Within r2SCAN+rVV10, a single Ni adatom on monolayer WSe2 under 3% of biaxial tension is found to have a nearest-neighbor Se distance at the saddle point of the minimum-barrier hop of 2.14 angstrom, an adatom height at the transition state of the easiest hop, relative to the clean surface's outermost atom of 0.96 angstrom, a QTAIM (Bader) charge at the saddle point of the lowest-barrier hop of 0.24 e and an absolute Hirshfeld spin moment of the adatom at the saddle point of the easiest hop of 0.00 μB.